According to DFT (r2SCAN), the (001) surface of ZrRhZn [Cmcm] (ending in half a plane of Zn over ZrRh) has a surface energy of 1.78 J/m².

According to r2SCAN+rVV10, monoclinic Sr2PdSb2 (20-1) [C2/m] (outermost layer Sb, subsurface Sr) has a surface energy of 0.57 J/m².

At the DFT (r2SCAN) level, rhombohedral VB3 (10-11) [R-3m] (outermost layer B, subsurface B and B) shows a surface energy of 3.32 J/m².

According to DFT (r2SCAN), orthorhombic CuCrZrS4 (110) [Imma] (outermost layer half a plane of Cu, subsurface S) has a surface energy of 0.64 J/m².

According to DFT (r2SCAN), orthorhombic U2O2Cl5 (110) [Cmmm] (outermost layer Cl, subsurface UO) has a surface energy of 0.07 J/m².

At the r2SCAN+rVV10 level, orthorhombic Sb2Se3 (201) [Pnma] (outermost layer Se, subsurface Sb) shows a surface energy of 0.28 J/m².

At the DFT (r2SCAN) level, trigonal Sm2O2Se (0001) [P-3m1] (outermost layer O, subsurface Sm) shows a surface energy of 1.09 J/m².

At the DFT (r2SCAN) level, the (110) surface of Rb [Im-3m] (ending in Rb over Rb) shows a surface energy of 0.09 J/m².